DFT results

formula & space group & system & theory & result \\
\hline
GeSi₅ & P3m1 & uniaxial [0001] strain of -1% & HSE06@PBE & calculated band gap 1.04 eV \\
HfWC₂ & P4/mmm & constrained to the HfNbC₂ lattice & MACE-MPA-0 (machine-learned potential) & elastic stiffness constant C44 160.5 GPa; ν_VRH 0.224; v_L (polycrystal) 6.091 km/s; isotropic aggregate V_S 3.634 km/s; θ_D from the mean sound velocity 523.4 K \\
Li2TaNbO6 & R3 & -0.75% uniaxial strain along [0001] & GGA-PBEsol & lattice constant a 5.149 angstrom; lattice parameter c 13.69 angstrom; density ρ 6.081 g/cm3; average nearest-neighbor distance 1.932 angstrom; minimum distance from Nb to its nearest neighbors 1.899 angstrom; d_max from Nb to its first coordination shell 2.079 angstrom \\
Mg2CdZn5O8 & Cm & -1% biaxial strain in the (001) plane & GGA-PBEsol & electron effective mass 0.18 m_0 \\